crystal	space group	system	method	remark	result
Cr2C	Fddd, no. 70	-4.5% biaxial strain in the (001) plane, other dimensions held	MACE-MPA-0 (machine-learned potential)	-	strain energy per atom 119.3 meV per atom; half-trace of the in-plane stress tensor (compression negative) -55.16 GPa
Ta3NbO10	Cm, no. 8	+1.6% biaxial strain in the (001) plane	PBEsol	-	strain energy per atom 10.57 meV per atom; half-trace of the in-plane stress tensor (compression negative) 7.729 GPa
Zr2CrAg	P4/mmm	+2% biaxial strain in the (001) plane	PBEsol	doubtful	strain energy per atom 4.648 meV per atom
CsTiI3	P6_3/mmc, no. 194	+2% biaxial strain in the (10-10) plane, other dimensions held	MACE-MPA-0 (machine-learned potential)	-	strain energy per atom 3.241 meV per atom; half-trace of the in-plane stress tensor (compression negative) 0.575 GPa